{"compound": "dried amorphous SiO2, with strained, exposed Si and 1.4 free OH per nm²", "system": "reaction O-H* + SiH3(NiPr2) → O-SiH3* + HNiPr2 (first ligand exchange), 1.45 nm² cell", "method": "HSE06-D3(BJ)//r2SCAN+rVV10 with a CCSD(T) cluster correction", "remark": "r2SCAN+rVV10 missed its lab check on barriers; a more strongly bound state lies off this path; may bind too strongly, as part of the slab is held; one patch of a glass that a learned potential made; the gas binds more strongly elsewhere, from where a barrier would be higher", "E_a (from the adsorbed state) [eV]": 0.29}
{"compound": "fluorine-terminated silicon (110) with one Si-F bond per top-layer atom", "system": "etch step (*Si)(*SiF)SiF2 + HCl(g) → (*Si)SiClF2 + *SiHF (HCl breaking the Si-Si chain bond; once the site has reacted with 1 F2), 1.25 nm² supercell", "method": "RPBE//r2SCAN+rVV10", "remark": "r2SCAN+rVV10 missed its lab check on barriers", "energy barrier from the adsorbed reactants to the transition state [eV]": 1.76, "transition-state energy relative to the separated reactants [eV]": 1.85, "reverse barrier [eV]": 1.32, "largest energy rise from any state to a later one on the reaction profile (overall barrier) [eV]": 1.85}
{"compound": "(101̄0) face of beta-Si₃N₄ carrying 4.5 NH₂ and 4.5 NH groups per square nanometer", "system": "etch step (*N)3SiF + HCl(g) → (*N)2SiClF + *NH (HCl breaking the Si-N back bond), 1.32 nm² supercell", "method": "HSE06-D3(BJ)//r2SCAN+rVV10 with a ωB97M-V cluster correction", "remark": "r2SCAN+rVV10 missed its lab check on barriers; a higher saddle may lie on the way; a proton is already shared or passed in the adsorbed state", "energy barrier from the adsorbed reactants to the transition state [eV]": 2.23}